Simulation summary

Calculations on Co$_{2}$PbZn [#71] with r²SCAN yield a magnetization M of 0.4 μB/atom. With BEEF-vdW, we obtain for MnFe2Co [R-3m] a magnetization M of 2.4 μB/atom. With r2SCAN-L, we obtain for Fe$_{3}$Ir [#223] a magnetization M of 2.2 μB/atom. Calculations on Pd4Ni [I4/mmm] (+2% uniaxial strain along [110]) with LDA (VWN) yield a magnetization M of 0.4 μB/atom. Calculations on TaV2MoO6 [R3] (at 5 GPa) with TASK (remark: doubtful) yield a magnetization M of 0.3 μB/atom. With HSE, we obtain for L12 Pd$_{3}$V (uniaxial strain ε = +2.25% along [111]) (remark: not the ground state; doubtful) a magnetization M of 0.5 μB/atom. With GGA-PBEsol, we obtain for CCo$_{2}$RuSc [#123] (+1% biaxial strain parallel to (001)) a magnetization M of 0.2 μB/atom. Calculations on Al$_{6}$CoNi$_{2}$PtRu$_{2}$ [#107] with GGA-PBEsol yield a magnetization M of 0.0 μB/atom.